r2SCAN+rVV10 on rev-vdW-DF2 geometries run on bare m-ZrO2(-111) surface, ordered monolayer of the phosphonic acid C7H9O3P (R-PO(OH)2 → RPO3H* + H*, R = benzyl, H* on a surface anion), coverage 4.51 molecules nm⁻², 2 per surface cell (remark: this kind of calculation missed its lab check; such changes were mostly too negative; a proton has passed between the heads, so the equation gives their average form) finished: coating-induced work function change Δφ from the vacuum level shift under flat-band conditions = -0.76 eV
PBEsol ΔSCF on r2SCAN+rVV10 geometries run on amorphous SiO2 with 4.1 F per nm², surface O atom (bonded to Si, and to C of the adsorbate; 1.7 Å below the adsorbate-free surface's top heavy atom) beside reacted CF2 (inserted into a surface Si-O bond), coverage 0.69 per nm² (remark: its lab check passed, but had no case like this; one small patch, and a learned potential made the glass; the surface is metastable, as it has a lower form; other products may be lower) finished: BE(O 1s) relative to E_vac of the surface prior to adsorption (single-line experimental calibration) = 539.32 eV, EB(O 1s) − EB(substrate O 1s) = 0.55 eV
HISS run on A-type La2O3, Fe substituting for La, total spin moment of 5 μB in the 0 charge state and 4 μB in the -1 charge state finished: mass-weighted displacement ΔQ between charge states 0 and -1 = 5.13 amu^½ Å, max. atomic displacement, 0/-1 = 0.77 angstrom
rev-vdW-DF2 run on fragmentation of surface-bound SiFCH3 into CH3 and SiF adsorbates on ZrSi2(021) (Si as the terminating layer, unit cell edges c < a < b) (remark: not checked against measurements) finished: reaction energy with each species adsorbed separately = -0.55 eV
DD-RSH-CAM run on Si, substitutional Ti finished: nearest-neighbour distance dNN of Ti (neighbour: Si), charge -1 = 2.45 angstrom, Ti off-site displacement, q = -1 = 0.22 angstrom
RPBE on PBEsol geometries run on Ta (space group Im-3m, No. 229), Mo substituting for Ta at a ⟨100⟩ edge dislocation, b = ⟨100⟩, line direction ⟨011⟩, slip plane (011), defect spacing of 9.3 Å along the line (remark: the same calculation in r2SCAN missed its lab check) finished: Eb to the dislocation, positive if attractive = 0.21 eV
HSE06-D3(BJ)//r2SCAN+rVV10 run on (2×1) Si0.5Ge0.5(100) with one hydrogen atom chemisorbed on each atom of the surface dimers, etch step (*Ge)(*Si)GeF2 + HF(g) → (*Ge)GeF3 + *SiH (HF breaking the Ge-Si back bond; once the site has reacted with 1 HF), Ge site (starting bonds F 1.75, F 1.77, Si 2.39, Ge 2.43 Å) whose 2.39 Å bond is broken, cell area 1.22 nm² (remark: its k-points omit Γ, so the gap may be too wide; one random arrangement of the alloy) finished: computed energy gap Eg of the thin slab with its surface states prior to the reaction = 2.13 eV, vacuum-referenced highest occupied eigenvalue of the slab prior to the step = -5.65 eV, position of the slab's lowest empty level prior to reaction, with the vacuum level set to zero = -3.52 eV, computed Eg of the thin slab at the TS, surface states included = 1.81 eV, computed Eg of the thin slab with adsorbed products, surface states included = 2.24 eV
r2SCAN meta-GGA run on AlN, Na substituting for Al, μ_tot(q = 0) = 2 μB, μ_tot(q = -1) = 1 μB, q = -1 in a metastable atomic configuration (remark: from an extrapolated curve; such barriers missed their lab check, and real ones can be far lower) finished: hole capture barrier Eb (classical, CCD, initial charge state q = -1) = 0.25 eV
r2SCAN ΔSCF on r2SCAN+rVV10 geometries run on bare SnO2 rutile (110) surface, C atom (in C9H17HfN2; bonded to H, 2 C and Hf; one of 5 alike) of reacted HfCp(NMe2)3 (split into C9H17HfN2 (on O) and C2H6N (on Sn)), 0.78 nm⁻² coverage (remark: its lab check passed, but had no case like this; other products may be lower) finished: BE(C 1s) relative to E_vac of the surface prior to adsorption (single-line experimental calibration) = 290.78 eV
r2SCAN ΔSCF on r2SCAN+rVV10 geometries run on β-Si3N4 (0001) facet functionalized with NH2 at 6.0/nm² and NH at 6.0/nm², N atom (in a molecule with no bond to the surface; bonded to 2 C and Hf; accepting an H bond from N; one of 4 alike) of intact adsorbed Hf(NMe2)4, 0.67 nm⁻² coverage (remark: not checked against measurements) finished: N 1s BE shift from N attached to 2 C and one Hf in TDMAHf vapor = -0.70 eV, ΔBE_initial(N 1s) relative to N bound to 2 C and Hf in gas-phase TDMAHf = 0.14 eV, N 1s final-state shift referenced to N bonded to 2 C and Hf in gaseous TDMAHf = -0.84 eV
r2SCAN+rVV10 run on rock salt AlN with Zn on 12.5% of the cation sites and Ge on 12.5% of the cation sites, stress-free, one quasi-random Al36Zn6Ge6N48 cell (remark: not checked against measurements) finished: a lattice parameter = 4.087 angstrom
r2SCAN with HSE06 band edges run on ordered Ga0.125Al0.875N (space group Cm, No. 8), Pd substituting for Ga, chemically ordered alloy (remark: less sure for a partly filled d or f shell; the host's gap may be too narrow) finished: (+/2+) level relative to the valence band maximum = 0.49 eV, (+/2+) level's depth below the conduction band minimum = 4.74 eV, (0/+) level relative to the valence band maximum = 1.34 eV, (0/+) level's depth below the conduction band minimum = 3.88 eV, (-/0) level relative to the valence band maximum = 2.76 eV, (-/0) level's depth below the conduction band minimum = 2.47 eV
HSE06 hybrid DFT run on As dangling bond with one As, one Ga and one In back-bond near the Al2O3/As-terminated In0.5Ga0.5As(001) interface, 1.4 Å into the In0.5Ga0.5As from interface 2, the lower As-terminated (001) face of In0.5Ga0.5As against Al2O3, total charge 0, reaction: As-H + H2O → As-OH + H2 (remark: one path at one site in one model; an end point may not be fully relaxed; may include a change elsewhere in the stack; not checked against measurements) finished: EFS relative to isolated neutral passivated site + H2O(g) = 0.79 eV
r2SCAN on HSE06 geometries run on 4H-SiC, N substituting for C complexed with Cl substituting for C, 4H polytype, charge +1, spin 1/2, on the hexagonal site of C and the hexagonal site of C, about C1 symmetry, nucleus: Si with 4 C at 1.88 to 1.90 Å and 1 Si at 2.64 Å, 2.64 Å from the atom with the most spin finished: net unpaired spin inside the atomic Voronoi polyhedron = 0.055 electrons
PBE0-D3(BJ)//ωB97X-D3(BJ) run on gas-phase dissociative electron attachment e⁻ + Ti(CH2tBu)Cl3 → Ti(CH2tBu)Cl2 + Cl⁻ (remark: not checked against measurements) finished: thermochemical reaction threshold ΔE(0 K) = 0.65 eV
r2SCAN meta-GGA run on amorphous 10:1:1 indium-gallium-zinc oxide, In atom (bonded to 5 O; 3.58 Å from the defect) at an O vacancy holding one H (charge +1; as H on metal; the missing O was bonded to 2 Ga and 1 Zn; nearest metals Ga at 1.8 Å, Zn at 1.9 Å, Ga at 2.8 Å, Ga at 3.2 Å and In at 3.5 Å) (remark: not checked against measurements; a learned potential made the glass; without the cell's charged background, about 0.2 eV higher per unit of positive charge; with the core hole its sign may differ) finished: initial-state In 1s core-level binding energy shift relative to the In average in the defect-free film = -0.04 eV, initial-state In 1s core-level shift (CLS) from the same atom's binding energy in the pristine structure = -0.10 eV